Computed values

1. hydroxyl-covered (-111) face of monoclinic-phase HfO₂ with 2.3 singly coordinated and 2.3 bridging OH species per nm², reaction Mo(CO)6 → Mo(CO)5* + CO, 1.31 nm² surface unit cell: HSE06-D3(BJ)//r²SCAN+rVV10 (remark: r2SCAN+rVV10 missed its lab check on barriers) activation barrier (from the adsorbed state) 1.31 eV, transition-state energy (relative to the separated reactants) 0.33 eV
2. clean TiN(100) surface, reaction 2 C8H17S* → C16H34S* + S* at a full inhibitor layer of 1-octanethiol (bound by OctSH → C8H17S* + ½ H2; 5.6 per nm²), 1.78 nm² surface unit cell: optB88-vdW//r²SCAN+rVV10 (remark: r2SCAN+rVV10 missed its lab check on layers' densities and losses; a higher saddle may lie on the way) activation barrier 1.75 eV